DFT results

Calculations on rhombohedral SrZr3N4 (R-3m, #166) with r2SCAN meta-GGA yield an average Bader volume of Sr of 15.9 Å^3, an average Bader volume of Zr of 11.4 Å^3 and an average Bader volume of N of 13.9 Å^3. Calculations on orthorhombic ErNiGe (Pnma, #62) with r2SCAN meta-GGA yield an average Bader volume of Er of 15.2 Å^3, an average Bader volume of Ni of 15.9 Å^3 and an average Bader volume of Ge of 20.2 Å^3. With r2SCAN meta-GGA, we obtain for tetragonal BiHfGe2O8 (I-4m2, #119) an average Bader volume of Bi of 13.7 Å^3, an average Bader volume of Hf of 9.7 Å^3, an average Bader volume of Ge of 8.1 Å^3 and an average Bader volume of O of 13.6 Å^3. Calculations on tetragonal La5Ge2Sb (I4/mcm, #140) with r2SCAN meta-GGA yield an average Bader volume of La of 27.8 Å^3, an average Bader volume of Ge of 32.9 Å^3 and an average Bader volume of Sb of 44.9 Å^3. With r2SCAN meta-GGA, we obtain for LaPd4B (P6/mmm) an average Bader volume of La of 20.8 Å^3, an average Bader volume of Pd of 17.8 Å^3 and an average Bader volume of B of 7.3 Å^3. With r2SCAN meta-GGA, we obtain for BiAl2SbO8 (Cmmm) an average Bader volume of Bi of 12.0 Å^3, an average Bader volume of Al of 3.4 Å^3, an average Bader volume of Sb of 8.7 Å^3 and an average Bader volume of O of 12.6 Å^3. With r2SCAN meta-GGA, we obtain for Y3CrAl3Si2 (P-62m) an average Bader volume of Y of 15.8 Å^3, an average Bader volume of Cr of 20.6 Å^3, an average Bader volume of Al of 16.2 Å^3 and an average Bader volume of Si of 29.9 Å^3. With r2SCAN+rVV10, we obtain for monoclinic Tl3NpSb2Se6 (C2/m, #12) an average Bader volume of Tl of 30.5 Å^3, an average Bader volume of Np of 22.3 Å^3, an average Bader volume of Sb of 22.5 Å^3 and an average Bader volume of Se of 31.3 Å^3. Calculations on tetragonal Zr5Ru4Pd (P4/mmm, #123) with r2SCAN meta-GGA yield an average Bader volume of Zr of 13.4 Å^3, an average Bader volume of Ru of 21.7 Å^3 and an average Bader volume of Pd of 22.3 Å^3. Calculations on cubic Cu6GaO8Br (Fm-3m, #225) with r2SCAN meta-GGA yield an average Bader volume of Cu of 9.9 Å^3, an average Bader volume of Ga of 7.7 Å^3, an average Bader volume of Br of 29.4 Å^3 and an average Bader volume of O of 10.6 Å^3. With r2SCAN+rVV10, we obtain for monoclinic C9H20N2O4 (P2_1, #4) an average Bader volume of C of 7.6 Å^3, an average Bader volume of H of 5.5 Å^3, an average Bader volume of O of 17.0 Å^3 and an average Bader volume of N of 12.6 Å^3. With r2SCAN+rVV10, we obtain for orthorhombic KTlCu2Br4 (I222, #23) an average Bader volume of K of 21.0 Å^3, an average Bader volume of Tl of 30.1 Å^3, an average Bader volume of Cu of 18.2 Å^3 and an average Bader volume of Br of 35.6 Å^3. With r2SCAN meta-GGA, we obtain for hexagonal CaMgGa4 (P-6m2, #187) an average Bader volume of Ca of 13.6 Å^3, an average Bader volume of Mg of 6.9 Å^3 and an average Bader volume of Ga of 24.2 Å^3. With r2SCAN meta-GGA, we obtain for tetragonal Pd4CuAu3 (I4/mmm, #139) an average Bader volume of Pd of 15.2 Å^3, an average Bader volume of Cu of 11.3 Å^3 and an average Bader volume of Au of 17.2 Å^3. Calculations on orthorhombic LaPtZn (Pnma, #62) with r2SCAN meta-GGA yield an average Bader volume of La of 21.3 Å^3, an average Bader volume of Pt of 27.0 Å^3 and an average Bader volume of Zn of 16.1 Å^3. With r2SCAN+rVV10, we obtain for tetragonal Cs2BaI2Cl2 (I4/mmm, #139) an average Bader volume of Cs of 43.9 Å^3, an average Bader volume of Ba of 26.3 Å^3, an average Bader volume of I of 64.7 Å^3 and an average Bader volume of Cl of 38.1 Å^3.